Relaxed structures from a DFT study of Ni on Zn's site in Zn2SnO4 (P4122)

They can include metastable forms and reference structures, such as a clean host or a free molecule. Learned potentials proposed many of the starting structures, and made any amorphous part.

A periodic cell (NiO64Sn16Zn31, charge +1, net moment 1 μB), relaxed in HSE06 with forces of up to 0.13 eV/Å left:
112
Lattice="6.133 6.133 -8.6148 6.133 -6.133 -8.6148 -6.133 6.133 -8.6148" pbc="T T T"
Zn 4.73 6.103 -23.723
O 4.534 3.196 -21.63
O 4.557 6.066 -21.621
Zn 6.124 4.741 -21.538
O 7.71 3.2 -21.44
Zn 4.572 7.671 -20.454
O 2.936 4.555 -19.481
Sn 7.572 3.065 -19.379
O 6.209 4.559 -19.436
O 2.901 1.581 -19.279
O 6.198 1.572 -19.319
O 9.056 1.575 -19.288
O 2.924 7.726 -19.291
Zn 4.587 4.599 -18.306
O 7.696 0.056 -17.28
O 1.554 2.947 -17.309
O 7.767 2.93 -17.321
O 1.568 6.219 -17.285
O 1.584 9.097 -17.325
O 4.503 0.07 -17.186
O 10.735 0.094 -17.199
O 1.419 0.211 -17.239
Zn 6.118 1.368 -17.232
Sn 9.195 1.405 -17.242
Sn 3.055 1.475 -17.221
O 4.551 6.216 -17.179
Sn 3.061 7.59 -17.228
O 4.54 2.942 -17.144
Zn 7.677 4.585 -16.161
Zn 1.556 4.615 -16.138
Zn 1.519 10.731 -16.146
O -0.042 1.558 -15.315
O 3.202 1.593 -15.175
O 9.353 1.584 -15.19
O 3.195 7.72 -15.168
Zn 4.737 0 -15.078
O 6.057 1.574 -15.145
Sn -1.45 3.064 -15.08
Sn 4.695 3.074 -15.081
Zn -1.387 6.131 -15.081
Zn 4.743 6.141 -15.075
O -0.079 7.699 -15.131
Sn -1.453 9.185 -15.077
O 3.184 -1.58 -14.989
O -0.082 4.543 -15.032
O 3.205 4.556 -14.98
O 6.06 4.566 -15.026
O -0.093 10.688 -15.027
Zn 1.578 1.547 -14.016
Zn 7.682 1.552 -14.009
Zn 1.548 7.687 -14
O 4.545 -2.941 -13.004
O 4.551 -0.075 -12.978
O -1.58 3.178 -13.034
O 4.55 3.205 -13.021
O -1.58 6.052 -12.974
O 4.564 6.069 -12.953
Sn 3.058 -1.444 -12.927
Zn 6.126 -1.381 -12.931
Sn 9.194 -1.444 -12.931
O 1.56 -0.071 -12.892
O 7.706 -0.075 -12.882
Zn -0.001 4.745 -12.925
Sn 3.067 4.691 -12.922
Zn 6.13 4.75 -12.926
O 1.568 6.055 -12.874
O 7.702 -2.949 -12.812
O 1.577 3.189 -12.847
O 7.723 3.202 -12.837
Zn 4.574 1.554 -11.851
Zn -1.56 7.682 -11.843
Zn 4.553 7.684 -11.827
O 2.935 -1.593 -10.863
O 2.924 4.541 -10.866
O -3.216 4.567 -10.859
Sn 7.587 -3.043 -10.76
O 6.212 -1.573 -10.828
Zn 1.38 0.002 -10.774
Zn 7.522 0.014 -10.777
Sn 1.436 3.055 -10.777
Sn 7.569 3.069 -10.772
O 0.066 4.551 -10.827
O 6.211 4.571 -10.82
Zn 1.368 6.123 -10.777
O 0.066 1.567 -10.726
O 2.926 1.577 -10.685
O 6.203 1.577 -10.723
O 6.176 -4.556 -10.528
Zn 4.591 -1.541 -9.722
Zn -1.556 4.569 -9.696
Zn 4.582 4.572 -9.7
O 1.567 0.069 -8.672
O 1.578 2.923 -8.715
Ni 6.124 -4.632 -8.61
O 4.69 -3.304 -8.561
O 4.553 0.056 -8.57
Zn -0.005 1.386 -8.617
Sn 3.06 1.434 -8.626
Zn 6.124 1.388 -8.621
O -1.589 2.936 -8.521
O 4.543 2.925 -8.526
Zn 1.534 4.555 -7.541
O 3.197 1.572 -6.563
O -0.081 1.577 -6.512
Sn -1.453 3.066 -6.458
O 3.207 -1.601 -6.385
O 3.19 4.538 -6.375
O -0.089 4.561 -6.412
Zn 1.548 1.55 -5.4
Sn 3.061 -1.444 -4.312
O 1.569 -0.064 -4.246
Zn 1.386 -0.004 -2.155

A periodic cell (NiO64Sn16Zn31, net moment 2 μB), relaxed in HSE06:
112
Lattice="6.133 6.133 -8.6148 6.133 -6.133 -8.6148 -6.133 6.133 -8.6148" pbc="T T T"
Zn 4.768 6.132 -23.71
O 4.544 3.202 -21.63
O 4.561 6.061 -21.592
Zn 6.131 4.749 -21.536
O 7.717 3.201 -21.442
Zn 4.579 7.684 -20.46
O 2.927 4.547 -19.479
Sn 7.575 3.066 -19.381
O 6.208 4.559 -19.432
O 2.924 1.589 -19.287
O 6.206 1.574 -19.329
O 9.064 1.585 -19.293
O 2.929 7.718 -19.29
Zn 4.577 4.58 -18.308
O 1.54 0.097 -17.275
O 7.713 0.072 -17.28
O 1.556 2.92 -17.321
O 7.73 2.932 -17.322
O 1.572 6.206 -17.281
O 1.585 9.068 -17.325
O 4.55 0.072 -17.182
O 10.724 0.097 -17.188
Sn 3.055 1.438 -17.228
Zn 6.132 1.379 -17.231
Sn 9.208 1.438 -17.235
O 4.557 6.207 -17.182
Sn 3.065 7.576 -17.229
O 4.534 2.932 -17.14
Zn 1.548 4.58 -16.153
O 3.2 1.584 -15.17
O 9.34 1.588 -15.175
O 3.2 7.719 -15.17
Zn 4.742 0.001 -15.078
O -0.068 1.576 -15.143
O 6.058 1.574 -15.134
Sn -1.44 3.067 -15.07
Sn 4.689 3.067 -15.081
Zn -1.389 6.132 -15.076
Zn 4.744 6.134 -15.078
O -0.076 7.704 -15.127
Sn -1.442 9.198 -15.076
O 3.199 -1.585 -14.986
O 9.338 -1.585 -14.988
O 3.198 4.546 -14.984
O -0.076 4.561 -15.024
O 6.056 4.559 -15.031
O -0.073 10.688 -15.024
Zn 1.552 1.553 -14.003
Zn 7.689 1.555 -14.008
Zn 1.552 7.687 -14
O 4.546 -2.931 -13.018
O 4.558 -0.073 -12.975
O -1.586 3.202 -13.012
O 4.546 3.201 -13.02
O -1.576 6.062 -12.969
O 4.559 6.06 -12.974
Sn 3.065 -1.442 -12.925
Zn 6.132 -1.381 -12.927
Sn 9.199 -1.437 -12.928
O 1.572 -0.073 -12.873
O 7.707 -0.07 -12.878
Sn 3.066 4.691 -12.923
Zn 6.132 4.749 -12.926
Zn -0.002 4.752 -12.921
O 1.573 6.06 -12.873
O 7.716 -2.931 -12.836
O 1.585 3.201 -12.83
O 7.719 3.201 -12.833
Zn 4.579 1.554 -11.847
Zn -1.558 7.688 -11.841
O 2.932 -1.586 -10.863
O -3.207 4.549 -10.86
O 2.932 4.549 -10.862
Sn 7.571 -3.067 -10.777
O 6.207 -1.572 -10.824
Zn 1.387 0.001 -10.769
Zn 7.52 -0.001 -10.771
Sn 1.441 3.067 -10.768
Sn 7.573 3.065 -10.772
O 0.075 4.561 -10.818
O 6.203 4.555 -10.824
Zn 1.388 6.134 -10.769
O 6.198 -4.558 -10.704
O 0.074 1.573 -10.72
O 2.931 1.586 -10.677
O 6.207 1.571 -10.721
Zn 4.582 -1.553 -9.695
Zn -1.555 4.578 -9.694
Zn 4.585 4.593 -9.686
O 1.574 0.074 -8.666
O 1.585 2.931 -8.708
Ni 6.132 -4.667 -8.616
O 4.558 0.073 -8.567
Zn -0.001 1.383 -8.616
Sn 3.066 1.443 -8.618
Zn 6.132 1.385 -8.616
O 4.575 -3.214 -8.527
O -1.587 2.931 -8.525
O 4.546 2.935 -8.523
Zn 1.554 -1.553 -7.539
Zn -4.587 4.593 -7.546
Zn 1.553 4.578 -7.538
O 3.202 1.584 -6.557
O -0.076 1.574 -6.513
Sn -1.443 3.067 -6.464
O 3.203 -1.586 -6.368
O -0.077 4.561 -6.415
Zn 1.552 1.551 -5.387
Sn 3.064 -1.438 -4.305
O 1.57 -0.072 -4.254
Zn -1.554 1.553 -3.23
Zn 1.362 -0.001 -2.137

A periodic cell (NiO64Sn16Zn31, net moment 2 μB), relaxed in DD-RSH-CAM with forces of up to 0.13 eV/Å left:
112
Lattice="6.133 6.133 -8.6148 6.133 -6.133 -8.6148 -6.133 6.133 -8.6148" pbc="T T T"
Zn 4.752 6.133 -23.706
O 4.536 3.202 -21.641
O 4.555 6.043 -21.589
Zn 6.132 4.737 -21.537
O 7.726 3.201 -21.432
Zn 4.585 7.678 -20.459
O 2.929 4.54 -19.49
Sn 7.585 3.066 -19.381
O 6.226 4.553 -19.431
O 2.927 1.599 -19.277
O 6.223 1.58 -19.331
O 9.065 1.593 -19.282
O 2.929 7.726 -19.279
Zn 4.584 4.587 -18.309
O 1.557 0.106 -17.276
O 7.716 0.089 -17.279
O 1.567 2.921 -17.333
O 7.736 2.934 -17.333
O 1.578 6.224 -17.28
O 1.593 9.067 -17.336
O 4.547 0.09 -17.183
O 10.707 0.107 -17.185
Sn 3.059 1.447 -17.228
Zn 6.132 1.393 -17.231
Sn 9.204 1.448 -17.234
O 4.552 6.224 -17.183
Sn 3.066 7.585 -17.229
O 4.527 2.933 -17.129
Zn 1.543 4.586 -16.153
O 3.199 1.592 -15.181
O 9.338 1.598 -15.186
O 3.2 7.727 -15.181
Zn 4.731 0.001 -15.078
O -0.088 1.583 -15.136
O 6.04 1.58 -15.132
Sn -1.451 3.068 -15.069
Sn 4.678 3.067 -15.081
Zn -1.4 6.133 -15.076
Zn 4.732 6.134 -15.078
O -0.093 7.711 -15.126
Sn -1.452 9.199 -15.076
O 3.2 -1.593 -14.974
O 9.336 -1.594 -14.975
O 3.198 4.539 -14.974
O -0.093 4.556 -15.026
O 6.038 4.554 -15.032
O -0.091 10.684 -15.026
Zn 1.545 1.547 -14.002
Zn 7.682 1.549 -14.007
Zn 1.546 7.681 -14
O 4.538 -2.932 -13.029
O 4.553 -0.09 -12.973
O -1.594 3.201 -13.022
O 4.538 3.201 -13.03
O -1.581 6.045 -12.968
O 4.553 6.042 -12.973
Sn 3.066 -1.45 -12.924
Zn 6.133 -1.393 -12.926
Sn 9.198 -1.447 -12.927
O 1.578 -0.091 -12.875
O 7.712 -0.088 -12.879
Zn -0.002 4.74 -12.921
Sn 3.066 4.683 -12.924
Zn 6.132 4.736 -12.926
O 1.578 6.043 -12.874
O 7.725 -2.932 -12.826
O 1.593 3.201 -12.819
O 7.727 3.201 -12.822
Zn 4.585 1.549 -11.847
Zn -1.551 7.683 -11.841
O 2.932 -1.594 -10.874
O -3.204 4.54 -10.872
O 2.931 4.541 -10.874
Sn 7.582 -3.065 -10.778
O 6.224 -1.577 -10.822
Zn 1.399 0.001 -10.769
Zn 7.531 0 -10.771
Sn 1.451 3.067 -10.768
Sn 7.583 3.066 -10.772
O 0.093 4.556 -10.817
O 6.222 4.552 -10.821
Zn 1.4 6.135 -10.769
O 6.219 -4.551 -10.711
O 0.092 1.579 -10.721
O 2.931 1.594 -10.666
O 6.225 1.578 -10.722
Zn 4.588 -1.547 -9.695
Zn -1.549 4.584 -9.695
Zn 4.589 4.596 -9.689
O 1.579 0.092 -8.664
O 1.593 2.932 -8.719
Ni 6.132 -4.668 -8.616
O 4.553 0.09 -8.568
Zn -0.001 1.396 -8.616
Zn 6.132 1.397 -8.616
Sn 3.066 1.452 -8.617
O 4.564 -3.212 -8.514
O -1.595 2.932 -8.514
O 4.539 2.935 -8.512
Zn 1.547 -1.546 -7.539
Zn -4.591 4.596 -7.544
Zn 1.547 4.585 -7.538
O 3.202 1.592 -6.568
O -0.094 1.579 -6.512
Sn -1.453 3.067 -6.464
O 3.202 -1.593 -6.358
O -0.095 4.556 -6.416
Zn 1.546 1.545 -5.388
Sn 3.065 -1.447 -4.306
O 1.575 -0.09 -4.258
Zn -1.547 1.547 -3.231
Zn 1.378 0 -2.141

A periodic cell (NiO64Sn16Zn31, charge +2), relaxed in HSE06 with forces of up to 0.10 eV/Å left:
112
Lattice="6.133 6.133 -8.6148 6.133 -6.133 -8.6148 -6.133 6.133 -8.6148" pbc="T T T"
Zn 4.739 6.123 -23.661
O 6.037 4.571 -23.63
O 4.531 3.199 -21.621
O 4.561 6.066 -21.592
Zn 6.127 4.733 -21.518
O 7.712 3.201 -21.431
Zn 4.582 7.678 -20.435
O 2.917 4.529 -19.462
Sn 7.573 3.071 -19.374
O 6.209 4.559 -19.423
O 2.882 1.577 -19.269
O 6.204 1.571 -19.294
O 9.068 1.582 -19.28
O 2.926 7.717 -19.287
Zn 4.584 4.602 -18.303
O 7.76 0.054 -17.274
O 1.396 2.821 -17.289
O 7.788 2.939 -17.316
O 1.568 6.202 -17.285
O 1.585 9.089 -17.329
O 4.505 0.053 -17.19
O 1.37 0.222 -17.241
O 10.893 0.22 -17.224
Zn 6.132 1.341 -17.232
Sn 3.054 1.436 -17.223
Sn 9.211 1.436 -17.242
O 4.554 6.212 -17.179
Sn 3.063 7.579 -17.226
O 4.477 2.939 -17.148
Zn 1.538 4.641 -16.105
Zn 1.511 10.688 -16.121
O -0.03 1.563 -15.332
O 3.197 1.581 -15.184
O 6.06 1.571 -15.17
O 9.382 1.577 -15.195
O 3.195 7.719 -15.168
Zn 4.739 -0.005 -15.072
Sn -1.442 3.076 -15.062
Sn 4.692 3.071 -15.09
Zn -1.386 6.147 -15.071
Zn 4.749 6.14 -15.082
O -0.074 7.711 -15.13
Sn -1.448 9.194 -15.07
O 3.179 -1.581 -14.991
O 9.344 -1.569 -14.989
O 3.191 4.542 -14.988
O -0.083 4.552 -15.017
O 6.055 4.56 -15.041
Zn 1.61 1.548 -13.987
Zn 7.681 1.55 -14.012
Zn 1.553 7.689 -13.997
O 4.545 -2.938 -13.009
O 4.552 -0.075 -12.979
O -1.57 3.18 -13.027
O 4.552 3.201 -13.034
O -1.578 6.056 -12.967
O 4.572 6.061 -12.964
Sn 3.058 -1.443 -12.927
Zn 6.128 -1.377 -12.944
Sn 9.197 -1.443 -12.921
O 1.56 -0.072 -12.885
O 7.709 -0.076 -12.882
Sn 3.074 4.69 -12.923
Zn 6.137 4.733 -12.947
Zn 0.003 4.756 -12.905
O 1.58 6.058 -12.87
O 7.702 -2.952 -12.823
O 1.586 3.195 -12.84
O 7.732 3.199 -12.844
Zn 4.579 1.556 -11.853
Zn 4.522 7.681 -11.862
Zn -1.549 7.683 -11.838
O 2.94 -1.591 -10.862
O -3.212 4.564 -10.86
O 2.952 4.552 -10.858
Sn 7.573 -3.057 -10.787
O 6.214 -1.581 -10.832
Zn 1.382 0.007 -10.767
Zn 7.517 0.015 -10.779
Sn 1.45 3.065 -10.77
Sn 7.58 3.061 -10.779
O 0.085 4.562 -10.817
O 6.228 4.57 -10.834
Zn 1.392 6.128 -10.778
O 0.079 1.577 -10.718
O 2.936 1.586 -10.682
O 6.205 1.578 -10.72
O 6.162 -4.571 -10.516
Zn 4.594 -1.491 -9.745
Zn -1.547 4.548 -9.703
Zn 4.62 4.554 -9.729
O 1.577 0.079 -8.67
O 1.589 2.929 -8.712
Ni 6.129 -4.618 -8.616
O 4.734 -3.309 -8.56
O 4.563 0.07 -8.564
Zn -0.001 1.389 -8.617
Sn 3.068 1.446 -8.624
Zn 6.132 1.398 -8.617
O -1.59 2.929 -8.522
O 4.547 2.955 -8.52
Zn 1.547 -1.531 -7.546
Zn 1.545 4.548 -7.532
O 3.206 1.584 -6.563
O -0.08 1.577 -6.516
Sn -1.452 3.066 -6.464
O 3.214 -1.604 -6.387
O -0.086 4.562 -6.417
Zn 1.549 1.545 -5.415
Sn 3.067 -1.444 -4.313
O 1.571 -0.067 -4.257
Zn 1.393 -0.01 -2.188

A periodic cell (NiO64Sn16Zn31, charge +1, net moment 3 μB), relaxed in HSE06 with forces of up to 0.17 eV/Å left:
112
Lattice="6.133 6.133 -8.6148 6.133 -6.133 -8.6148 -6.133 6.133 -8.6148" pbc="T T T"
Zn 4.734 6.128 -23.685
O 6.041 4.571 -23.641
O 4.536 3.2 -21.629
O 4.556 6.066 -21.599
Zn 6.127 4.745 -21.533
O 7.709 3.203 -21.442
Zn 4.576 7.684 -20.452
O 2.927 4.543 -19.472
Sn 7.566 3.069 -19.383
O 6.204 4.56 -19.434
O 2.899 1.574 -19.283
O 6.197 1.573 -19.318
O 9.055 1.582 -19.291
O 2.923 7.718 -19.293
Zn 4.584 4.591 -18.304
O 7.727 0.064 -17.28
O 1.51 2.879 -17.311
O 7.742 2.933 -17.324
O 1.569 6.202 -17.284
O 1.581 9.074 -17.328
O 1.477 0.132 -17.25
O 4.528 0.063 -17.186
O 10.777 0.13 -17.216
Sn 3.058 1.438 -17.225
Zn 6.127 1.364 -17.233
Sn 9.2 1.439 -17.239
O 4.55 6.21 -17.18
Sn 3.058 7.576 -17.232
O 4.514 2.933 -17.143
Zn 7.674 4.59 -16.163
Zn 1.541 4.595 -16.14
Zn 1.531 10.699 -16.141
O -0.043 1.589 -15.246
O 3.202 1.584 -15.175
O 9.354 1.573 -15.181
O 3.196 7.717 -15.172
Zn 4.744 -0.003 -15.074
O 6.058 1.572 -15.148
Sn -1.458 3.075 -15.081
Sn 4.694 3.068 -15.081
Zn -1.39 6.141 -15.077
Zn 4.744 6.137 -15.08
O -0.078 7.71 -15.13
Sn -1.447 9.198 -15.075
O 3.189 -1.584 -14.988
O 9.335 -1.576 -14.991
O 3.195 4.544 -14.988
O -0.086 4.553 -15.028
O 6.053 4.561 -15.033
Zn 1.575 1.554 -14.003
Zn 7.679 1.551 -14.005
Zn 1.549 7.687 -14.001
O 4.542 -2.934 -13.012
O 4.551 -0.075 -12.977
O -1.585 3.191 -13.03
O 4.546 3.204 -13.024
O -1.584 6.056 -12.973
O 4.56 6.063 -12.966
Sn 3.057 -1.441 -12.926
Zn 6.126 -1.382 -12.931
Sn 9.196 -1.444 -12.926
O 1.563 -0.07 -12.885
O 7.707 -0.077 -12.878
Sn 3.066 4.692 -12.924
Zn 6.13 4.745 -12.934
Zn -0.003 4.751 -12.92
O 1.572 6.058 -12.875
O 7.708 -2.942 -12.823
O 1.58 3.2 -12.839
O 7.719 3.201 -12.836
Zn 4.574 1.555 -11.852
Zn -1.557 7.683 -11.847
Zn 4.548 7.687 -11.849
O 2.929 -1.589 -10.864
O 2.934 4.549 -10.862
O -3.211 4.558 -10.861
Sn 7.577 -3.054 -10.774
O 6.208 -1.577 -10.824
Zn 1.379 0.004 -10.772
Zn 7.513 0.009 -10.776
Sn 1.438 3.065 -10.774
Sn 7.571 3.065 -10.775
O 0.073 4.558 -10.823
O 6.216 4.571 -10.824
Zn 1.378 6.13 -10.777
O 0.07 1.576 -10.723
O 2.927 1.585 -10.682
O 6.201 1.578 -10.721
O 6.167 -4.544 -10.604
Zn 4.58 -1.537 -9.713
Zn -1.552 4.562 -9.697
Zn 4.593 4.565 -9.71
O 1.571 0.076 -8.671
O 1.583 2.929 -8.714
Ni 6.128 -4.693 -8.619
O 4.554 0.069 -8.567
Zn -0.005 1.386 -8.619
Sn 3.062 1.441 -8.623
Zn 6.128 1.385 -8.619
O 4.617 -3.255 -8.543
O -1.592 2.928 -8.522
O 4.542 2.939 -8.523
Zn 1.542 4.564 -7.54
O 3.2 1.586 -6.561
O -0.081 1.576 -6.516
Sn -1.448 3.066 -6.462
O 3.197 -1.59 -6.378
O -0.083 4.559 -6.414
Zn 1.547 1.551 -5.402
Sn 3.059 -1.443 -4.311
O 1.568 -0.066 -4.254
Zn 1.391 -0.004 -2.171

A periodic cell (NiO64Sn16Zn31, charge +1, net moment 1 μB), relaxed in HSE06 with forces of up to 0.21 eV/Å left:
112
Lattice="6.133 6.133 -8.6148 6.133 -6.133 -8.6148 -6.133 6.133 -8.6148" pbc="T T T"
Zn 4.726 6.117 -23.715
O 4.532 3.199 -21.631
O 4.556 6.07 -21.618
Zn 6.124 4.745 -21.54
O 7.707 3.205 -21.441
Zn 4.573 7.679 -20.457
O 2.929 4.544 -19.476
Sn 7.562 3.069 -19.382
O 6.201 4.563 -19.439
O 2.903 1.58 -19.28
O 6.197 1.572 -19.321
O 9.051 1.583 -19.294
O 2.925 7.716 -19.291
Zn 4.584 4.591 -18.302
O 7.72 0.062 -17.282
O 1.508 2.896 -17.297
O 7.741 2.935 -17.324
O 1.57 6.208 -17.283
O 1.584 9.075 -17.328
O 1.48 0.145 -17.248
O 4.531 0.064 -17.184
O 10.771 0.141 -17.217
Sn 3.057 1.441 -17.222
Zn 6.128 1.365 -17.233
Sn 9.196 1.435 -17.247
O 4.553 6.21 -17.179
Sn 3.063 7.579 -17.226
O 4.518 2.935 -17.141
Zn 7.672 4.592 -16.165
Zn 1.549 4.604 -16.137
Zn 1.529 10.716 -16.149
O -0.046 1.571 -15.338
O 3.205 1.584 -15.174
O 9.354 1.582 -15.189
O 3.197 7.715 -15.166
Zn 4.746 -0.006 -15.074
O 6.059 1.573 -15.145
Sn -1.459 3.081 -15.093
Sn 4.695 3.071 -15.083
Zn -1.391 6.14 -15.079
Zn 4.746 6.139 -15.075
O -0.079 7.705 -15.129
Sn -1.451 9.192 -15.08
O 3.191 -1.588 -14.985
O 9.329 -1.582 -14.992
O 3.2 4.549 -14.984
O -0.085 4.55 -15.031
O 6.056 4.564 -15.028
O -0.094 10.696 -15.03
Zn 1.577 1.549 -14.023
Zn 7.682 1.55 -14.006
Zn 1.549 7.688 -13.999
O 4.544 -2.941 -13.004
O 4.552 -0.077 -12.974
O -1.58 3.182 -13.044
O 4.549 3.205 -13.024
O -1.581 6.053 -12.974
O 4.564 6.065 -12.954
Sn 3.057 -1.442 -12.928
Zn 6.125 -1.386 -12.927
Sn 9.197 -1.442 -12.93
O 1.559 -0.067 -12.897
O 7.705 -0.079 -12.878
Zn -0.002 4.746 -12.925
Sn 3.066 4.691 -12.923
Zn 6.132 4.746 -12.926
O 1.57 6.056 -12.877
O 7.703 -2.95 -12.805
O 1.578 3.191 -12.849
O 7.724 3.2 -12.836
Zn 4.573 1.556 -11.851
Zn -1.558 7.682 -11.846
Zn 4.545 7.682 -11.83
O 2.924 -1.585 -10.867
O 2.932 4.544 -10.866
O -3.206 4.552 -10.861
Sn 7.583 -3.055 -10.754
O 6.208 -1.583 -10.821
Zn 1.377 0.005 -10.777
Zn 7.514 0.008 -10.774
Sn 1.438 3.062 -10.781
Sn 7.572 3.062 -10.773
O 0.071 4.555 -10.828
O 6.217 4.564 -10.822
Zn 1.376 6.127 -10.778
O 0.067 1.573 -10.726
O 2.925 1.582 -10.683
O 6.202 1.573 -10.723
O 6.168 -4.563 -10.513
Zn 4.576 -1.533 -9.714
Zn -1.549 4.562 -9.693
Zn 4.593 4.583 -9.702
O 1.57 0.078 -8.674
O 1.579 2.926 -8.719
Ni 6.129 -4.64 -8.619
O 4.622 -3.246 -8.553
O 4.553 0.071 -8.569
Zn -0.005 1.388 -8.618
Sn 3.063 1.445 -8.622
Zn 6.127 1.389 -8.619
O -1.588 2.928 -8.519
O 4.541 2.942 -8.525
Zn 1.538 4.56 -7.544
O 3.196 1.582 -6.559
O -0.077 1.573 -6.51
Sn -1.449 3.06 -6.457
O 3.194 -1.589 -6.378
O -0.082 4.555 -6.409
Zn 1.549 1.547 -5.393
Sn 3.061 -1.442 -4.309
O 1.568 -0.064 -4.235
Zn 1.397 -0.014 -2.139

A periodic cell (NiO64Sn16Zn31, charge +2), relaxed in DD-RSH-CAM:
112
Lattice="6.133 6.133 -8.6148 6.133 -6.133 -8.6148 -6.133 6.133 -8.6148" pbc="T T T"
Zn 4.734 6.121 -23.667
O 6.02 4.561 -23.629
O 4.523 3.197 -21.63
O 4.554 6.048 -21.593
Zn 6.127 4.726 -21.516
O 7.719 3.2 -21.419
Zn 4.589 7.671 -20.437
O 2.913 4.522 -19.471
Sn 7.581 3.072 -19.372
O 6.225 4.553 -19.42
O 2.874 1.585 -19.253
O 6.222 1.578 -19.293
O 9.068 1.588 -19.274
O 2.926 7.723 -19.277
Zn 4.588 4.608 -18.302
O 7.773 0.073 -17.273
O 1.386 2.812 -17.296
O 7.803 2.943 -17.329
O 1.576 6.222 -17.281
O 1.591 9.088 -17.339
O 4.491 0.072 -17.192
O 1.363 0.251 -17.238
O 10.901 0.251 -17.226
Zn 6.132 1.344 -17.232
Sn 3.047 1.449 -17.218
Sn 9.218 1.449 -17.246
O 4.546 6.231 -17.18
Sn 3.062 7.59 -17.227
O 4.461 2.943 -17.136
Zn 1.531 4.653 -16.098
Zn 1.502 10.686 -16.115
O -0.043 1.573 -15.353
O 3.195 1.588 -15.19
O 6.043 1.578 -15.171
O 9.391 1.585 -15.211
O 3.195 7.727 -15.179
Zn 4.727 -0.005 -15.073
Sn -1.443 3.077 -15.066
Sn 4.683 3.071 -15.093
Zn -1.4 6.146 -15.071
Zn 4.739 6.141 -15.083
O -0.092 7.716 -15.127
Sn -1.457 9.193 -15.068
O 3.179 -1.59 -14.979
O 9.345 -1.577 -14.978
O -0.097 4.549 -15.016
O 3.192 4.535 -14.976
O 6.039 4.553 -15.044
Zn 1.609 1.543 -13.985
Zn 7.677 1.544 -14.014
Zn 1.546 7.682 -13.996
O 4.536 -2.937 -13.023
O 4.544 -0.094 -12.98
O -1.576 3.178 -13.04
O 4.545 3.2 -13.046
O -1.586 6.039 -12.964
O 4.564 6.044 -12.964
Sn 3.056 -1.453 -12.924
Sn 9.196 -1.454 -12.92
Zn 6.129 -1.387 -12.944
O 1.567 -0.088 -12.886
O 7.718 -0.094 -12.885
Zn 0.002 4.746 -12.905
Sn 3.074 4.68 -12.924
Zn 6.138 4.725 -12.948
O 1.587 6.04 -12.869
O 7.707 -2.954 -12.809
O 1.595 3.196 -12.826
O 7.741 3.198 -12.834
Zn 4.585 1.549 -11.854
Zn 4.521 7.676 -11.864
Zn -1.545 7.677 -11.835
O 2.94 -1.597 -10.872
O 2.953 4.543 -10.87
O -3.214 4.556 -10.872
Sn 7.574 -3.057 -10.782
O 6.228 -1.584 -10.833
Zn 1.393 0.007 -10.766
Zn 7.531 0.014 -10.778
Sn 1.457 3.064 -10.768
Sn 7.589 3.059 -10.78
O 0.101 4.556 -10.815
O 6.245 4.561 -10.834
Zn 1.404 6.128 -10.777
O 0.095 1.583 -10.719
O 2.937 1.594 -10.671
O 6.223 1.583 -10.723
O 6.174 -4.561 -10.496
Zn 4.601 -1.48 -9.751
Zn -1.544 4.555 -9.702
Zn 4.629 4.552 -9.734
O 1.585 0.098 -8.669
O 1.597 2.93 -8.722
Ni 6.132 -4.612 -8.617
O 4.746 -3.32 -8.552
O 4.555 0.089 -8.567
Zn -0.001 1.399 -8.617
Zn 6.132 1.408 -8.617
Sn 3.068 1.456 -8.624
O -1.599 2.93 -8.512
O 4.541 2.954 -8.509
Zn 1.543 -1.526 -7.548
Zn 1.541 4.555 -7.532
O 3.206 1.591 -6.573
O -0.096 1.583 -6.515
Sn -1.458 3.064 -6.466
O 3.217 -1.611 -6.379
O -0.103 4.556 -6.419
Zn 1.543 1.538 -5.413
Sn 3.069 -1.455 -4.315
O 1.578 -0.085 -4.257
Zn 1.397 -0.012 -2.183
